First-principles data

La3Au4Si2 (C2/m) by DFT-r2SCAN => electrons per atom (filled shells, Si 3p) 3.2, band centre from the Fermi level (filled shells, Si 3p) -2.48 eV
intermetallic CaNiIn (C2/m) by DFT-r2SCAN => electrons per atom (filled shells, Ni 3d) 9.0, band centre from the Fermi level (filled shells, Ni 3d) -1.63 eV, electrons per atom (filled shells, In 5s) 1.4, band centre from the Fermi level (filled shells, In 5s) -5.68 eV, electrons per atom (filled shells, In 5p) 2.7, band centre from the Fermi level (filled shells, In 5p) -2.20 eV
yttrium iron indium germanide Y₃FeIn₃Ge₂ (P6̄2m) by DFT-r2SCAN => electrons per atom (filled shells, In 5p) 2.2, band centre from the Fermi level (filled shells, In 5p) -3.27 eV, electrons per atom (filled shells, Ge 4s) 1.3, band centre from the Fermi level (filled shells, Ge 4s) -8.84 eV, electrons per atom (filled shells, Ge 4p) 3.1, band centre from the Fermi level (filled shells, Ge 4p) -2.77 eV
Sc3OsAl3Si2 (P-62m) by DFT-r2SCAN => electrons per atom (filled shells, Si 3p) 3.2, band centre from the Fermi level (filled shells, Si 3p) -3.08 eV
intermetallic CuSn₂ (I4/mcm) by DFT-r2SCAN => electrons per atom (filled shells, Cu 3d) 9.7, band centre from the Fermi level (filled shells, Cu 3d) -3.46 eV, electrons per atom (filled shells, Sn 5s) 1.7, band centre from the Fermi level (filled shells, Sn 5s) -6.80 eV, electrons per atom (filled shells, Sn 5p) 2.5, band centre from the Fermi level (filled shells, Sn 5p) -3.72 eV
C14H12N2O6 (P21/c) by r2SCAN+rVV10 => electrons per atom (filled shells, N 2p) 1.9, band centre from the valence band top (filled shells, N 2p) -7.61 eV
ZnGa4Al15 (P4/mmm) by DFT-r2SCAN => electrons per atom (filled shells, Al 3p) 2.0, band centre from the Fermi level (filled shells, Al 3p) -4.70 eV
intermetallic La₂Sn (I4/mmm) by DFT-r2SCAN => electrons per atom (filled shells, La 5d) 2.3, band centre from the Fermi level (filled shells, La 5d) -1.48 eV, electrons per atom (filled shells, La 4f) 0.1, band centre from the Fermi level (filled shells, La 4f) -1.04 eV, electrons per atom (filled shells, Sn 5s) 1.3, band centre from the Fermi level (filled shells, Sn 5s) -7.03 eV
LiClO4·3H2O (P63mc) by r2SCAN+rVV10 => electrons per atom (filled shells, H 1s) 0.4, band centre from the valence band top (filled shells, H 1s) -6.18 eV, electrons per atom (filled shells, Cl 3p) 1.4, band centre from the valence band top (filled shells, Cl 3p) -7.18 eV, electrons per atom (filled shells, O 2p) 4.9, band centre from the valence band top (filled shells, O 2p) -2.78 eV
intermetallic SrRh₂Sn₂ (I4/mmm) by DFT-r2SCAN => electrons per atom (filled shells, Rh 4d) 8.5, band centre from the Fermi level (filled shells, Rh 4d) -2.51 eV, electrons per atom (filled shells, Sn 5s) 1.5, band centre from the Fermi level (filled shells, Sn 5s) -7.88 eV, electrons per atom (filled shells, Sn 5p) 2.9, band centre from the Fermi level (filled shells, Sn 5p) -3.06 eV
MgH₄C₄O₆ (C2/c) by DFT-r2SCAN => electrons per atom (filled shells, H 1s) 0.5, band centre from the valence band top (filled shells, H 1s) -5.95 eV, electrons per atom (filled shells, C 2p) 2.2, band centre from the valence band top (filled shells, C 2p) -5.82 eV, electrons per atom (filled shells, O 2p) 4.8, band centre from the valence band top (filled shells, O 2p) -3.60 eV
barium silver tantalum selenide BaAgTaSe₄ (P2₁/m) by r2SCAN+rVV10 => electrons per atom (filled shells, Ag 4d) 9.8, band centre from the valence band top (filled shells, Ag 4d) -3.41 eV, electrons per atom (filled shells, Ba 5p) 6.0, band centre from the valence band top (filled shells, Ba 5p) -13.09 eV, electrons per atom (filled shells, Ta 5d) 3.8, electrons per atom (filled shells, Se 4p) 4.7
gallium bismuth arsenide Ga₈BiAs₇ (F4̄3m) by DFT-r2SCAN => electrons per atom (filled shells, Ga 4s) 1.1, band centre from the valence band top (filled shells, Ga 4s) -7.11 eV, electrons per atom (filled shells, Ga 4p) 1.9, electrons per atom (filled shells, Bi 6s) 1.5, band centre from the valence band top (filled shells, Bi 6s) -10.92 eV, electrons per atom (filled shells, Bi 6p) 3.4
Sr2RuSbO6 (P21/c) by DFT-r2SCAN => electrons per atom (filled shells, O 2p) 5.1, band centre from the valence band top (filled shells, O 2p) -4.21 eV
lithium tin sulfide Li₄Sn₃S₈ (R3̄m) by DFT-r2SCAN => electrons per atom (filled shells, Sn 5s) 1.1, band centre from the valence band top (filled shells, Sn 5s) -7.65 eV, electrons per atom (filled shells, Sn 5p) 2.0, electrons per atom (filled shells, S 3p) 4.8, band centre from the valence band top (filled shells, S 3p) -1.89 eV
Cs5 F2 Nb1 S4 (Amm2) by r2SCAN+rVV10 => electrons per atom (filled shells, F 2p) 5.9, band centre from the valence band top (filled shells, F 2p) -2.35 eV
C17H13NO4Ti (P21) by r2SCAN+rVV10 => electrons per atom (filled shells, N 2p) 3.5, band centre from the valence band top (filled shells, N 2p) -4.82 eV, electrons per atom (filled shells, H 1s) 0.7, band centre from the valence band top (filled shells, H 1s) -5.73 eV, electrons per atom (filled shells, Ti 3d) 2.3, band centre from the valence band top (filled shells, Ti 3d) -1.47 eV
niobium chromium silicide Nb₂Cr₄Si₅ (Ibam) by DFT-r2SCAN => electrons per atom (filled shells, Nb 4d) 4.5, band centre from the Fermi level (filled shells, Nb 4d) -2.92 eV, electrons per atom (filled shells, Cr 3d) 5.3, band centre from the Fermi level (filled shells, Cr 3d) -2.33 eV, electrons per atom (filled shells, Si 3p) 2.8, band centre from the Fermi level (filled shells, Si 3p) -4.33 eV
C₇H₅N₃O (P2₁/c) by r2SCAN+rVV10 => electrons per atom (filled shells, N 2p) 3.4, band centre from the valence band top (filled shells, N 2p) -3.66 eV
CH₂O₂·HF (Pnma) by r2SCAN+rVV10 => electrons per atom (filled shells, C 2p) 2.0, band centre from the valence band top (filled shells, C 2p) -5.53 eV, electrons per atom (filled shells, H 1s) 0.5, band centre from the valence band top (filled shells, H 1s) -6.08 eV, electrons per atom (filled shells, O 2p) 4.7, band centre from the valence band top (filled shells, O 2p) -3.20 eV
BaZn2Sn2 (I4/mmm) by DFT-r2SCAN => electrons per atom (filled shells, Sn 5p) 3.4, band centre from the Fermi level (filled shells, Sn 5p) -2.73 eV
Sc3Nb2WC6 (C2/m) by DFT-r2SCAN => electrons per atom (filled shells, Sc 3d) 1.8, electrons per atom (filled shells, Nb 4d) 3.8, electrons per atom (filled shells, W 5d) 4.4, electrons per atom (filled shells, C 2p) 3.3, band centre from the Fermi level (filled shells, C 2p) -3.32 eV
barium hafnium nitride BaHf₄N₆ (Cmcm) by DFT-r2SCAN => electrons per atom (filled shells, Ba 5p) 5.9, band centre from the valence band top (filled shells, Ba 5p) -11.45 eV, electrons per atom (filled shells, Hf 5d) 2.1, band centre from the valence band top (filled shells, Hf 5d) -3.29 eV, electrons per atom (filled shells, N 2p) 4.3, band centre from the valence band top (filled shells, N 2p) -2.65 eV
cesium hafnium telluride Cs₄HfTe₄ (I4̄2m) by r2SCAN+rVV10 => electrons per atom (filled shells, Cs 5p) 6.0, band centre from the valence band top (filled shells, Cs 5p) -8.25 eV, electrons per atom (filled shells, Hf 5d) 2.8, electrons per atom (filled shells, Te 5s) 1.8, band centre from the valence band top (filled shells, Te 5s) -9.55 eV, electrons per atom (filled shells, Te 5p) 4.9
As1 Au4 Ba2 Ge3 (P4̄m2) by DFT-r2SCAN => electrons per atom (filled shells, Ge 4p) 3.2, band centre from the Fermi level (filled shells, Ge 4p) -2.95 eV, electrons per atom (filled shells, As 4s) 1.9, band centre from the Fermi level (filled shells, As 4s) -10.85 eV, electrons per atom (filled shells, As 4p) 3.8, band centre from the Fermi level (filled shells, As 4p) -3.41 eV
C₆H₄AgN₃O₃ (P1̄) by r2SCAN+rVV10 => electrons per atom (filled shells, N 2p) 3.6, band centre from the valence band top (filled shells, N 2p) -4.92 eV, electrons per atom (filled shells, H 1s) 0.6, band centre from the valence band top (filled shells, H 1s) -7.17 eV
C₁₀H₈ClN₃O₂Zn (P1̄) by r2SCAN+rVV10 => electrons per atom (filled shells, Zn 3d) 10, band centre from the valence band top (filled shells, Zn 3d) -4.82 eV, electrons per atom (filled shells, C 2p) 2.7, band centre from the valence band top (filled shells, C 2p) -5.10 eV, electrons per atom (filled shells, O 2p) 4.8, band centre from the valence band top (filled shells, O 2p) -3.23 eV
intermetallic La₃Bi₇ (Cmmm) by r2SCAN+rVV10 => electrons per atom (filled shells, La 5d) 2.1, electrons per atom (filled shells, La 4f) 0.2, band centre from the Fermi level (filled shells, La 4f) -1.21 eV, electrons per atom (filled shells, Bi 6s) 1.8, band centre from the Fermi level (filled shells, Bi 6s) -10.93 eV, electrons per atom (filled shells, Bi 6p) 3.2
Cr1 F4 H4 N1 (P4₂/mbc) by r2SCAN+U+rVV10 => electrons per atom (filled shells, F 2p) 5.6, band centre from the valence band top (filled shells, F 2p) -3.55 eV
manganese iron gold nitride Mn₂FeAuN (P4/mmm) by DFT-r2SCAN => electrons per atom (filled shells, Mn 3d) 5.5, band centre from the Fermi level (filled shells, Mn 3d) -2.91 eV, electrons per atom (filled shells, Fe 3d) 6.6, band centre from the Fermi level (filled shells, Fe 3d) -2.53 eV, electrons per atom (filled shells, Au 5d) 9.7, band centre from the Fermi level (filled shells, Au 5d) -5.08 eV
Bi4 Cl2 I2 O16 Te2 (Cc) by DFT-r2SCAN => electrons per atom (filled shells, Bi 6s) 1.8, band centre from the valence band top (filled shells, Bi 6s) -7.87 eV, electrons per atom (filled shells, Bi 6p) 1.2, band centre from the valence band top (filled shells, Bi 6p) -3.62 eV, electrons per atom (filled shells, Te 5s) 0.7, band centre from the valence band top (filled shells, Te 5s) -9.66 eV
intermetallic ZrTi₆Sn₆ (P6/mmm) by DFT-r2SCAN => electrons per atom (filled shells, Zr 4d) 3.1, band centre from the Fermi level (filled shells, Zr 4d) -1.60 eV, electrons per atom (filled shells, Ti 3d) 3.0, band centre from the Fermi level (filled shells, Ti 3d) -1.52 eV, electrons per atom (filled shells, Sn 5s) 1.4, band centre from the Fermi level (filled shells, Sn 5s) -7.54 eV